Compound; System; Method; d_min(O–As), q = 0 [Å]; d_min(O–Ga), q = -2 [Å]
As1 Ga1; point defect Oᵢ; DD-RSH-CAM; 1.74; 2.04